* AsLa₂Se(110) surface [P4/mmm], 12.1 Å thick: HISS (remark: doubtful) work function φ 2.55 eV
* Hf₂Mo₃Si₄(010) surface [P2₁/c], 10.0 Å thick: HSE06 work function φ 3.70 eV
* B₂Mn₃(101) surface [P4/mbm], 5.1 Å thick: HSE06 (remark: doubtful) work function φ 4.00 eV
* D019 Co₃Pt(0001) surface, 8.2 Å thick: HSEsol work function φ 4.82 eV
* NiPdSrZn(112̄0) surface [R3m], 8.5 Å thick: r2SCAN work function φ 3.48 eV
* CuPd₂Zr(100) surface [I4/mmm], 7.9 Å thick: PBEsol work function φ 4.27 eV
* CoHfSi(100) surface [P4/nmm], 7.4 Å thick: LDA work function φ 4.04 eV
* Sc2IrAg [Fm-3m], (110) surface, 6.9 Å film: r2SCAN work function φ 3.86 eV
* Hf₆MnZn₅(001) surface [Immm], 13.7 Å thick: PBEsol work function φ 4.39 eV
* Si₆VW₂(001) surface [C222], 12.9 Å thick: optB88-vdW work function φ 4.58 eV
* S₂SnTe₂Zr [Pm], sheet, number of layers: 2: LDA (remark: doubtful) work function φ 5.64 eV
* GaHfV, (100) film, slab thickness of about 9 Å, indexed in the ordered cell, Ga atoms nearest the surface replaced with In: r2SCAN work function φ 4.15 eV
* NbRuTa₂(110) surface [Fm3̄m], 11.3 Å thick: r2SCAN-L work function φ 4.40 eV
* Ni₃Rh₂(001) surface [Immm], 12.8 Å thick: r2SCAN+rVV10 work function φ 4.70 eV
* SbSe [C2/m], sheet, number of layers: 3: LDA work function φ 4.87 eV
* Ag₂Sn, (100) film, approximately 7 Å thick, with Bi on the outermost Sn sites: N12 work function φ 3.88 eV
* Ir₅V₄W(110) surface [P4/mmm], 3.9 Å thick: PBEsol work function φ 4.73 eV
* CaLaInGa [F-43m], (110) surface, 5.3 Å film: r2SCAN work function φ 3.24 eV
* Hf2TaS3Te3, Sb substituting for Te (site 2 of 3) in a sheet, 1 in 9: r2SCAN work function φ 4.75 eV
* Nb3Ir4Zn [P4/mmm], (110) surface, 10.1 Å film: HSE06 work function φ 4.49 eV
* GeHfNi(101̄0) surface [P6₃mc], 14.0 Å thick: LDA work function φ 4.91 eV
* BaGe₂YZn₂(112̄0) surface [P3̄m1], 6.4 Å thick: HSE06 work function φ 3.63 eV
* YZr2N3 [I4/mmm], (001) surface, 13.9 Å film: LDA (remark: doubtful) work function φ 2.83 eV
* Al₅Co₆Nb(010) surface [Cmmm], 6.1 Å thick: HSE06 (remark: doubtful) work function φ 4.74 eV